DFT results

1. hexagonal La$_2$O$_3$ (P-3m1), $\mathrm{Hf_{La}}$-$\mathrm{Ge_{La}}$, q = +2: r2SCAN Bader charge of O (one atom 3.8 Å from the defect's centre) -1.40 e, Bader charge of O (mean over 2 atoms 4.4 Å from the defect's centre) -1.39 e, Bader charge of O (one atom 5.2 Å from the defect's centre) -1.40 e